Task: estimate the Stillinger-Weber (force field) result for monoclinic Zn5S2SeTe2 (Cm) (+2% biaxial (001) strain at constant perpendicular cell length).
Answer: softest optical mode frequency at q = 0 (negative if unstable) 72.55 cm-1

Q: What does r2SCAN give for rhombohedral InAl4P4Sb (R3m)?
A: The volumetric mass density is 3.356 g cm⁻³, the mean nearest-neighbour distance is 2.415 Å, the a-axis lattice constant is 4.027 Å, the length of lattice vector c is 49.51 Å and the avg. NN distance at the Sb site (4 neighbors) is 2.587 Å.

Q: What does PBEsol give for tetragonal MgZn4O5 (I4/mmm) (+1.5% biaxial (100) strain at constant perpendicular cell length)?
A: The elastic strain energy is 5.168 meV atom⁻¹ and the ⟨σ_∥⟩ (tension positive) is 5.889 GPa.

Task: estimate the r2SCAN result for orthorhombic In3GaN3Sb (Pmm2).
Answer: calculated E_gap 0.00 eV

Task: estimate the HSE06 result for CaCu2SiSe4 (I-42m).
Answer: ΔH_f -0.84 eV/atom

Task: estimate the PBEsol result for tetragonal Hf3Si (I4/mmm).
Answer: density of states within about 0.2 eV of the Fermi energy 0.760 states/eV per atom, average Fermi velocity 3.530 10⁵ m/s, direction-averaged Drude plasma frequency 4.215 eV, intraband plasma frequency ω_p (E ∥ ab) 4.504 eV, Drude plasma energy ħω_p along the c axis 3.566 eV and directionally averaged resistivity–mean free path product 13.33 10⁻¹⁶ Ω m²

Q: What does PET-OMat-S (machine-learned potential) give for monoclinic GaAl3N3As (Pm)?
A: The softest optical mode frequency at q = 0 (negative if unstable) is 109.7 cm-1.

Task: estimate the r2SCAN result for Ga3AlBAs5 (Imm2).
Answer: harmonic average of the effective mass of holes over crystal directions 0.168 m₀

Q: What does Tersoff (force field) give for orthorhombic GeSi7 (Pmm2) (uniaxially strained by +2% along [001])?
A: The volume per atom is 20.5 Å^3/atom.

Q: What does MACE-MPA-0 (machine-learned potential) give for tetragonal MgAu5As (P4/mmm)?
A: The softest optical mode frequency at q = 0 (negative if unstable) is 44.71 cm-1.

Q: What does HSE06 give for orthorhombic SiGe (Pmma)?
A: The calculated minimum direct band gap is 1.136 eV.

Task: estimate the r2SCAN result for LiSiNO (Pmmn).
Answer: volumetric mass density 3.595 g cm⁻³, mean nearest-neighbour distance 1.859 Å, a-axis lattice constant 2.705 Å, b-axis lattice constant 3.826 Å, length of lattice vector c 5.805 Å and avg. NN distance at the Si site (6 neighbors) 1.866 Å